First-principles data

Q: What does HSE06@PBE give for tetragonal HfZrSiGeO₈ [I4̄m2] (biaxial ε_∥ = +2.4%, (001) plane)?
A: The calculated band gap is 6.44 eV.

Task: estimate the DFT-LDA result for monoclinic Ta₂O₅ [Cm] (strained +2.25% in shear between [001] and [010]).
Answer: electron effective mass 2.58 m_e

Q: What does PW91 give for CdZnS2 [P3m1]?
A: The volume is 23.3 Å³/atom.

Q: What does PET-OMAD-S+D3(BJ) (machine-learned potential) give for trigonal ordered GaTe₀.₅Se₀.₅ [P3̄m1] (biaxial ε_∥ = +1.2%, (0001) plane)?
A: The volume is 25.9 Å³/atom.

Q: What does GGA-PBEsol give for rhombohedral ordered Hf₀.₆Zr₀.₄N [R3̄m] (biaxial ε_∥ = -2.25%, (0001) plane)?
A: The density of states within about 0.2 eV of the Fermi level is 0.307 states/eV per atom, the energy relative to the unstrained cell is 18.69 meV/atom and the mean in-plane stress, positive in tension is -11.57 GPa.

Q: What does r²SCAN give for Au3AlGa2S3Se3 [Cm]?
A: The density of states within about 0.4 eV of the Fermi level is 0.204 states/eV per atom.

Task: estimate the DFT-LDA result for rhombohedral PbSc₂Te₄ [R3̄m].
Answer: formation energy -0.97 eV/atom

Q: What does DFT-LDA give for rhombohedral Mg₄Zn₃O₇ [R3̄m]?
A: The hole mass (harmonic mean over directions) is 1.186 m_e.